Within HSE06 on r2SCAN geometries, an O atom (neighbours Ga at 1.85 Å (which has 4 O), Zn at 1.99 Å (4 O), Zn at 2.04 Å (4 O), Zn at 2.22 Å (4 O); 2.37 Å from the defect) at interstitial H (charge -1; as H on metal; nearest metals Zn at 1.7 Å, In at 1.9 Å, Zn at 2.3 Å, Zn at 2.9 Å and Ga at 3.1 Å) in amorphous In-Ga-Zn-O (In:Ga:Zn = 1:1:2) (remark: such values missed their lab check; a learned potential made the glass; usually not the lowest form at this charge; includes a lasting rearrangement of the glass) is found to have a C_Q (e²qQ/h) of ¹⁷O of -3.71 MHz and an EFG asymmetry parameter η of 0.72.

Within LAK on r2SCAN geometries, an O atom (bonded to 1 In, 1 Ga and 1 Zn; 3.47 Å from the defect) at an O vacancy holding one H (charge -1; as H on metal; the missing O was bonded to 2 Ga and 2 Zn; nearest metals Ga at 1.8 Å, Zn at 2.5 Å, Ga at 2.9 Å, In at 3.3 Å and Zn at 3.5 Å) in a-InGaZnO4 at a low density of 5.24 g/cm³ (remark: such values missed their lab check; a learned potential made the glass; it may ionize in a larger cell; metals trap two of the electrons, and in HSE06 such forms are almost never as stable as charge +1; includes a lasting rearrangement of the glass) is found to have a C_Q (e²qQ/h) of ¹⁷O of 4.28 MHz.

An O atom (neighbours In at 2.11 Å (which has 5 O), In at 2.24 Å (6 O), In at 2.25 Å (5 O), In at 2.26 Å (5 O); 3.46 Å from the defect) at interstitial H (charge -1; as H on metal; nearest metals In at 1.9 Å, In at 2.0 Å, In at 2.2 Å, Zn at 2.9 Å and In at 3.5 Å) in amorphous In-Ga-Zn oxide (In:Ga:Zn = 5:1:6) was studied in HSE06 on r2SCAN geometries (remark: such values missed their lab check; a learned potential made the glass; usually not the lowest form at this charge; includes a lasting rearrangement of the glass), where its C_Q (e²qQ/h) of ¹⁷O equals -2.30 MHz and its EFG asymmetry parameter η equals 0.82.

An O atom (bonded to 4 In; 3.98 Å from the defect) at interstitial H (charge +1; as a hydroxyl; nearest metals In at 2.7 Å, In at 2.8 Å, In at 3.1 Å, In at 3.2 Å and In at 3.2 Å) in In2O3 with an amorphous structure was studied in r²SCAN (remark: such values missed their lab check; a learned potential made the glass; includes a lasting rearrangement of the glass), where its C_Q (e²qQ/h) of ¹⁷O equals -2.11 MHz and its EFG asymmetry parameter η equals 0.77.